r2SCAN run on intermetallic MgRh2Pt8 (space group #12) finished: 4d orbital population per Rh atom (occupied states) = 8.2, barycentre of the filled part of the Rh 4d band referenced to the Fermi energy = -2.68 eV, 5d orbital population per Pt atom (occupied states) = 9.0, barycentre of the filled part of the Pt 5d band referenced to the Fermi energy = -3.50 eV
r2SCAN run on Ta3Nb4 (space group I4/mmm) finished: 5d orbital population per Ta atom (occupied states) = 3.9, barycentre of the filled part of the Ta 5d band referenced to the Fermi energy = -1.64 eV, 4d orbital population per Nb atom (occupied states) = 4.3, barycentre of the filled part of the Nb 4d band referenced to the Fermi energy = -1.68 eV
r2SCAN+rVV10 run on C11H14N4O5 (space group #2) finished: 2p orbital population per N atom (occupied states) = 3.3, mean energy of the filled nitrogen 2p states measured from the valence band edge = -5.56 eV
r2SCAN run on intermetallic HfV2 (space group #139) finished: 5d orbital population per Hf atom (occupied states) = 3.2, barycentre of the filled part of the Hf 5d band referenced to the Fermi energy = -1.85 eV, 3d orbital population per V atom (occupied states) = 3.9, barycentre of the filled part of the V 3d band referenced to the Fermi energy = -1.62 eV
r2SCAN run on tungsten cobalt phosphide (WCoP) (space group #189) finished: 5d orbital population per W atom (occupied states) = 5.3, barycentre of the filled part of the W 5d band referenced to the Fermi energy = -3.38 eV, 3d orbital population per Co atom (occupied states) = 7.9, barycentre of the filled part of the Co 3d band referenced to the Fermi energy = -2.30 eV, 3p orbital population per P atom (occupied states) = 3.5, barycentre of the filled part of the P 3p band referenced to the Fermi energy = -6.08 eV
r2SCAN run on B2 Co1 N2 Rh1 Y2 (space group #115) finished: 4d orbital population per Y atom (occupied states) = 1.6, barycentre of the filled part of the Y 4d band referenced to the Fermi energy = -3.88 eV, 3d orbital population per Co atom (occupied states) = 7.9, barycentre of the filled part of the Co 3d band referenced to the Fermi energy = -1.57 eV, 4d orbital population per Rh atom (occupied states) = 8.1, barycentre of the filled part of the Rh 4d band referenced to the Fermi energy = -3.56 eV
r2SCAN run on intermetallic Y3Co2Ni (space group #123) finished: 4d orbital population per Y atom (occupied states) = 2.3, barycentre of the filled part of the Y 4d band referenced to the Fermi energy = -1.87 eV, 3d orbital population per Co atom (occupied states) = 7.8, barycentre of the filled part of the Co 3d band referenced to the Fermi energy = -1.70 eV, 3d orbital population per Ni atom (occupied states) = 8.9, barycentre of the filled part of the Ni 3d band referenced to the Fermi energy = -1.76 eV
r2SCAN+U run on nickel cobalt vanadium oxide (NiCoV4O12) (space group #1) finished: 2p orbital population per O atom (occupied states) = 4.8, mean energy of the filled oxygen 2p states measured from the valence band edge = -3.02 eV